DFT results

According to HSE, an O vacancy with added NH near the interface of amorphous HfO2 on amorphous In2O3 (1.0 Å into the amorphous HfO2 from interface 1) (remark: one site in one model; a metastable level; the passivant doesn't stay bonded at the defect; its depth differs with its charge; this method missed its lab check) has a defect level (+3/+2) above E_V of a-In2O3 of 1.64 eV.